| Crystal | System | Functional | Remark | Result |
|---|---|---|---|---|
| arsenic vacancy near the HfO$_{2}$/GaAs(110) interface | 7.1 Å into the GaAs from interface 1, the upper (110) face of GaAs against HfO2, at a site bonded to 4 Ga | TASK | one site in one model; one charge is only metastable; the same calculation in HSE06 missed its lab check | transition level above valence band of GaAs (+3/+2) -0.09 eV; transition level above valence band of GaAs (+3/+1) -0.40 eV; transition level above valence band of GaAs (+2/+1) -0.71 eV |
| missing arsenic atom near the interface of In$_{0.5}$Ga$_{0.5}$P coherently grown on GaAs(001) | 7.7 Å into the GaAs from interface 1, at a site bonded to 4 Ga | r2SCAN meta-GGA | one site in one model; a metastable level in HSE06; the same calculation in HSE06 missed its lab check | transition level above valence band of GaAs (+1/0) 0.48 eV; transition level above valence band of GaAs (0/-1) 0.43 eV |